Simulation summary

With BSE on r2SCAN, we obtain for BiNdOS₂ [P4/nmm] a X-ray linear dichroism (XLD) at the oxygen K edge of 0.88 Mb and an E_CBM − E_peak for the first O K-edge XANES peak (BSE) of -2.1 eV.
Calculations on Ca2(O2)F2 [C2/m] with BSE on r2SCAN yield a X-ray linear dichroism (XLD) at the oxygen K edge of 15.85 Mb and an E_CBM − E_peak for the first O K-edge XANES peak (BSE) of 4.9 eV.